| Crystal | Space group | Case | Functional | Remark | Result | experiment |
|---|---|---|---|---|---|---|
| Sn2IrEu | Cmcm, orthorhombic | - | DFT-r2SCAN | - | V/N 23 A^3/atom | - |
| cobalt tetrafluoride | I-43m, cubic | - | harmonic phonons (r2SCAN+U+rVV10, with PBE+U+D3's Born charges) | - | r2SCAN+U frequency of the lowest zone-center optical mode (imaginary reported as negative) 148 cm⁻¹; highest Γ-point phonon frequency without LO-TO splitting (r2SCAN+U) 699 cm⁻¹; lowest phonon frequency at cell-doubling wave vectors (r2SCAN+U, negative if imaginary) -20 cm⁻¹; r2SCAN+U most negative phonon frequency (0 if no imaginary modes) -20 cm⁻¹; maximum phonon frequency (r2SCAN+U) 735 cm⁻¹ | - |
| MgFeO5As | C2/c, monoclinic | - | PBE+U | - | magnetic moment per atom 0.0 Bohr magnetons per atom | - |
| WMnZnBr7 | C222_1, orthorhombic | - | r2SCAN+U+rVV10 | - | calculated band gap Eg 3.5 eV | - |
| Ni4RbAs2 | R-3m, rhombohedral | - | DFT-r2SCAN | - | calculated band gap Eg 0.0 eV | - |
| CuB5Se4 | I-4 | - | DFT-r2SCAN | - | volumetric mass density 5.22 g/cm³; E_coh per atom 4.41 eV per atom | - |
| double perovskite barium zinc tungstate | - | - | DFT-HSE06 | - | calculated band gap Eg 4.6 eV | - |
| La2CCl2 | P-3m1 | - | DFT-PBE | - | enthalpy of formation -1.3 eV per atom | - |
| KAgS | P4/nmm | - | DFT-HSE06 | - | calculated band gap Eg 1.7 eV | - |
| NiCoH2 | P4/mmm, tetragonal | NSP calculation | DFT-r2SCAN | - | V/N 6 A^3/atom | - |
| Mn2PSe | C2, monoclinic | - | r2SCAN+rVV10 | - | enthalpy of formation -0.5 eV per atom | - |
| ScLiCs2Br6 | Fm-3m, cubic | - | DFT-r2SCAN | - | enthalpy of formation -2.0 eV per atom | - |
| MoTlF6 | Immm, orthorhombic | - | r2SCAN+U | - | V/N 26 A^3/atom | - |
| Tl3MnZr5 | P6_3/mcm, hexagonal | - | DFT-r2SCAN | - | magnetic moment per atom 0.0 Bohr magnetons per atom | - |
| GdBaAgTe3 | Cmcm, orthorhombic | - | DFT-PBE | - | magnetic moment per atom 0.0 Bohr magnetons per atom | - |
| CrZrB4 | Cmmm, orthorhombic | - | DFT-PBE | - | modulus of elasticity in shear 215 GPa; elastic modulus 503 GPa | - |
| YIr2Ga2 | P4/nmm | - | DFT-PBE | - | bulk modulus B 141 GPa | - |
| Ca2AlOsO6 | P21/c | - | DFT-r2SCAN | - | enthalpy of formation -2.6 eV per atom | - |
| KNaSO4 | P3m1 | - | DFT-HSE06 | - | calculated direct gap Eg^dir 7.17 eV | - |
| Mn5Si3 | P6_3/mcm, hexagonal | - | DFT-PBE | - | calculated band gap Eg 0.0 eV | band gap 0 eV (metallic, no gap) |
| AlLi3P2 | Ibam, orthorhombic | - | G0W0 with the Wannier-Mott model (from r2SCAN) | with the Wannier-Mott model standing in for that equation | calculated optical energy gap from BSE on top of G0W0 2.85 eV | AlLi3P2 (orthorhombic, Cmce): band gap 2.75 eV (approximate value) |
| KWPN4 | I-4 | - | DFT-PBE | - | enthalpy of formation -0.5 eV per atom | - |
| barium tetraborate | C2, monoclinic | - | AFQMC on cohesion (against r2SCAN) | - | AFQMC correction to E_coh -0.06 eV per atom | - |
| TaRu2Si | I4/mmm, tetragonal | - | DFT-PBE | - | enthalpy of formation -0.5 eV per atom | - |